DFT results

Compound; Case; Functional; Remark; Thermodynamic charge-state transition energy (+2/+1) from the valence band top of In₀.₅Ga₀.₅As [eV]
O vacancy close to the interface between Al₂O₃ and the cation-terminated (001) surface of In₀.₅Ga₀.₅As; 0.1 Å deep in In₀.₅Ga₀.₅As, from interface 1 at its cation-terminated top (001) face bordering Al₂O₃; HISS; "one site in one model; a metastable level in HSE06; the same calculation in HSE06 missed its lab check"; 0.02